Simulation summary

DFT (r2SCAN) gives Sn incorporated on the Si sublattice in chalcopyrite ZnSiAs₂ (1/8 substitution) a strong optical absorption onset E_onset at 10 μm⁻¹ of 2.235 eV, a reflectivity R(λ = 589 nm) of 38.43 %, a refractive index n (λ = 589 nm) of 4.246, an extinction coefficient k at 589 nm of 0.259, a refractive index n (λ = 193 nm) of 1.465 and an extinction coefficient k at 193 nm of 2.579.

M06-SX predicts that monoclinic Cs₃RbRhO₄ (Cm) has a strong optical absorption onset E_onset at 10 μm⁻¹ of 3.830 eV, a reflectivity R(λ = 589 nm) of 10.80 %, a refractive index n (λ = 589 nm) of 1.979, an extinction coefficient k at 589 nm of 0.000, a refractive index n (λ = 193 nm) of 1.982 and an extinction coefficient k at 193 nm of 0.274.

hybrid DFT (HSE06) predicts that Co3RhAs4P4 (P1) has a strong optical absorption onset E_onset at 10 μm⁻¹ of 1.545 eV, a reflectivity R(λ = 589 nm) of 44.41 %, a refractive index n (λ = 589 nm) of 4.676, an extinction coefficient k at 589 nm of 1.194, a refractive index n (λ = 193 nm) of 1.885 and an extinction coefficient k at 193 nm of 2.645.

PBEsol+D3(BJ) predicts that tetragonal Li₃PSe₄ (I-42m) (remark: doubtful: it relaxed to a cell whose proportions differ from the given one's by over 8%) has a strong optical absorption onset E_onset at 10 μm⁻¹ of 2.699 eV, a reflectivity R(λ = 589 nm) of 24.28 %, a refractive index n (λ = 589 nm) of 2.942, an extinction coefficient k at 589 nm of 0.046, a refractive index n (λ = 193 nm) of 2.749 and an extinction coefficient k at 193 nm of 1.659.

hybrid DFT (HSE06) gives Th2Tl2Au2Se5S (Amm2) a strong optical absorption onset E_onset at 10 μm⁻¹ of 2.949 eV, a reflectivity R(λ = 589 nm) of 29.62 %, a refractive index n (λ = 589 nm) of 3.388, an extinction coefficient k at 589 nm of 0.000, a refractive index n (λ = 193 nm) of 1.820 and an extinction coefficient k at 193 nm of 2.012.

MGGAC predicts that tetragonal AgLiCdSiSe₄ (I-4) has a strong optical absorption onset E_onset at 10 μm⁻¹ of 3.423 eV, a reflectivity R(λ = 589 nm) of 17.67 %, a refractive index n (λ = 589 nm) of 2.451, an extinction coefficient k at 589 nm of 0.000, a refractive index n (λ = 193 nm) of 2.226 and an extinction coefficient k at 193 nm of 1.353.

DFT (PBEsol) predicts that trigonal ScInCrWO₈ (P3m1) has a strong optical absorption onset E_onset at 10 μm⁻¹ of 2.060 eV, a reflectivity R(λ = 589 nm) of 25.58 %, a refractive index n (λ = 589 nm) of 2.896, an extinction coefficient k at 589 nm of 0.622, a refractive index n (λ = 193 nm) of 1.824 and an extinction coefficient k at 193 nm of 1.554.

SCAN predicts that Zn incorporated on the Mg sublattice (site 2 of 2) in β-MgMoO₄ (1/4 substitution) has a strong optical absorption onset E_onset at 10 μm⁻¹ of 4.252 eV, a reflectivity R(λ = 589 nm) of 13.17 %, a refractive index n (λ = 589 nm) of 2.139, an extinction coefficient k at 589 nm of 0.000, a refractive index n (λ = 193 nm) of 2.099 and an extinction coefficient k at 193 nm of 0.840.

TM gives triclinic Si₄AsN₃O₂ (P1) a strong optical absorption onset E_onset at 10 μm⁻¹ of 4.150 eV, a reflectivity R(λ = 589 nm) of 14.88 %, a refractive index n (λ = 589 nm) of 2.256, an extinction coefficient k at 589 nm of 0.000, a refractive index n (λ = 193 nm) of 2.295 and an extinction coefficient k at 193 nm of 1.205.

hybrid DFT (HSE06) predicts that rhombohedral La₄Cu₄S₇O (R3m) has a strong optical absorption onset E_onset at 10 μm⁻¹ of 2.835 eV, a reflectivity R(λ = 589 nm) of 20.38 %, a refractive index n (λ = 589 nm) of 2.646, an extinction coefficient k at 589 nm of 0.000, a refractive index n (λ = 193 nm) of 2.092 and an extinction coefficient k at 193 nm of 1.273.

r2SCAN-L predicts that monoclinic Sn₂TeSeO₁₀ (C2) has a strong optical absorption onset E_onset at 10 μm⁻¹ of 3.134 eV, a reflectivity R(λ = 589 nm) of 12.65 %, a refractive index n (λ = 589 nm) of 2.103, an extinction coefficient k at 589 nm of 0.039, a refractive index n (λ = 193 nm) of 1.889 and an extinction coefficient k at 193 nm of 0.428.

DFT (r2SCAN) gives orthorhombic Na₂LiBiO₄ (Fmmm) a strong optical absorption onset E_onset at 10 μm⁻¹ of 2.613 eV, a reflectivity R(λ = 589 nm) of 17.72 %, a refractive index n (λ = 589 nm) of 2.417, an extinction coefficient k at 589 nm of 0.274, a refractive index n (λ = 193 nm) of 1.916 and an extinction coefficient k at 193 nm of 0.892.

DD-r2SCANH gives orthorhombic BaAu₂SiS₂Se₂ (P2₁2₁2) a strong optical absorption onset E_onset at 10 μm⁻¹ of 3.585 eV, a reflectivity R(λ = 589 nm) of 19.67 %, a refractive index n (λ = 589 nm) of 2.594, an extinction coefficient k at 589 nm of 0.002, a refractive index n (λ = 193 nm) of 2.348 and an extinction coefficient k at 193 nm of 1.700.

hybrid DFT (HSE06) predicts that RbCsAu4P2 (F222) has a strong optical absorption onset E_onset at 10 μm⁻¹ of 2.008 eV, a reflectivity R(λ = 589 nm) of 36.81 %, a refractive index n (λ = 589 nm) of 3.915, an extinction coefficient k at 589 nm of 0.792, a refractive index n (λ = 193 nm) of 1.428 and an extinction coefficient k at 193 nm of 1.057.

DFT (PBEsol) predicts that monoclinic FeTaO₄ (C2/m) has a strong optical absorption onset E_onset at 10 μm⁻¹ of 2.214 eV, a reflectivity R(λ = 589 nm) of 26.74 %, a refractive index n (λ = 589 nm) of 3.108, an extinction coefficient k at 589 nm of 0.304, a refractive index n (λ = 193 nm) of 1.847 and an extinction coefficient k at 193 nm of 1.400.

DFT (r2SCAN) predicts that monoclinic La₂BiSbO₈ (C2) has a strong optical absorption onset E_onset at 10 μm⁻¹ of 2.918 eV, a reflectivity R(λ = 589 nm) of 16.84 %, a refractive index n (λ = 589 nm) of 2.388, an extinction coefficient k at 589 nm of 0.084, a refractive index n (λ = 193 nm) of 2.346 and an extinction coefficient k at 193 nm of 0.758.

TM predicts that ThTlAuSe3 (Cmcm) has a strong optical absorption onset E_onset at 10 μm⁻¹ of 2.222 eV, a reflectivity R(λ = 589 nm) of 36.81 %, a refractive index n (λ = 589 nm) of 4.063, an extinction coefficient k at 589 nm of 0.293, a refractive index n (λ = 193 nm) of 1.858 and an extinction coefficient k at 193 nm of 1.860.

mBJ predicts that triclinic ordered ZnAs₁.₂₅P₀.₇₅ (P1) has a strong optical absorption onset E_onset at 10 μm⁻¹ of 2.418 eV, a reflectivity R(λ = 589 nm) of 31.42 %, a refractive index n (λ = 589 nm) of 3.551, an extinction coefficient k at 589 nm of 0.044, a refractive index n (λ = 193 nm) of 1.875 and an extinction coefficient k at 193 nm of 2.542.

hybrid DFT (HSE06) predicts that monoclinic In₃GaScAlP₆ (C2) has a strong optical absorption onset E_onset at 10 μm⁻¹ of 3.065 eV, a reflectivity R(λ = 589 nm) of 26.78 %, a refractive index n (λ = 589 nm) of 3.145, an extinction coefficient k at 589 nm of 0.000, a refractive index n (λ = 193 nm) of 2.076 and an extinction coefficient k at 193 nm of 2.313.

r2SCAN50+SOC predicts that CsTl3Cd2Ti2O8 (P-4) has a strong optical absorption onset E_onset at 10 μm⁻¹ of 6.163 eV, a reflectivity R(λ = 589 nm) of 9.837 %, a refractive index n (λ = 589 nm) of 1.914, an extinction coefficient k at 589 nm of 0.000, a refractive index n (λ = 193 nm) of 2.598 and an extinction coefficient k at 193 nm of 0.348.

hybrid DFT (HSE06) gives triclinic Bi₄YIn₃O₁₂ (P1) a strong optical absorption onset E_onset at 10 μm⁻¹ of 4.380 eV, a reflectivity R(λ = 589 nm) of 15.49 %, a refractive index n (λ = 589 nm) of 2.298, an extinction coefficient k at 589 nm of 0.000, a refractive index n (λ = 193 nm) of 2.327 and an extinction coefficient k at 193 nm of 1.439.

hybrid DFT (HSE06) predicts that LaLu3W6O24 (P1) has a strong optical absorption onset E_onset at 10 μm⁻¹ of 5.455 eV, a reflectivity R(λ = 589 nm) of 12.34 %, a refractive index n (λ = 589 nm) of 2.083, an extinction coefficient k at 589 nm of 0.000, a refractive index n (λ = 193 nm) of 2.683 and an extinction coefficient k at 193 nm of 1.031.

DFT (PBEsol) predicts that CsTlCdTiO4 (I-4) has a strong optical absorption onset E_onset at 10 μm⁻¹ of 3.125 eV, a reflectivity R(λ = 589 nm) of 16.49 %, a refractive index n (λ = 589 nm) of 2.368, an extinction coefficient k at 589 nm of 0.000, a refractive index n (λ = 193 nm) of 2.044 and an extinction coefficient k at 193 nm of 1.365.

DFT (r2SCAN) predicts that tetragonal ordered Mg₀.₁₂₅Zn₀.₈₇₅O (I-4m2) has a strong optical absorption onset E_onset at 10 μm⁻¹ of 3.323 eV, a reflectivity R(λ = 589 nm) of 11.13 %, a refractive index n (λ = 589 nm) of 1.979, an extinction coefficient k at 589 nm of 0.180, a refractive index n (λ = 193 nm) of 2.002 and an extinction coefficient k at 193 nm of 0.416.